DFT results

With r2SCAN+D3(BJ), we obtain for CS2 [Cmce] (under 2 GPa pressure) (remark: doubtful: two programs disagree under rVV10) a mh* (harmonic average over directions) of 0.896 m_e.

With r²SCAN, we obtain for In5AlP6 [Pm] a mh* (harmonic average over directions) of 0.218 m_e.

Calculations on BaSrSbBr [R3m] with r2SCAN+rVV10+SOC yield a mh* (harmonic average over directions) of 0.540 m_e.

With GGA-PBEsol, we obtain for Ag5HCl4 [I4/mmm] (remark: doubtful: it relaxed to a cell whose proportions differ from the given one's by over 8%) a mh* (harmonic average over directions) of 0.932 m_e.

With rev-vdW-DF2+U, we obtain for C10H24Cu2N4O8 [P-1] (at 0.5 GPa) (remark: not the ground state; doubtful) a mh* (harmonic average over directions) of 2.810 m_e.

With MS1, we obtain for Na4MgSi2Se6 [C2] (-3% strain along the [100] axis, no transverse cell relaxation) (remark: doubtful) a mh* (harmonic average over directions) of 1.510 m_e.

With GGA-PBEsol, we obtain for ordered Sn0.125Ge0.125Si0.75 [I-4] (+2.4% equibiaxial strain in (100), other strain components zero) a mh* (harmonic average over directions) of 0.157 m_e, an E(ε) − E(0) of 13.96 meV atom⁻¹ and an average in-plane stress (σxx + σyy)/2 (tensile > 0) of 4.095 GPa.

With r²SCAN, we obtain for SnMg2F6 [P-62m] a mh* (harmonic average over directions) of 3.021 m_e.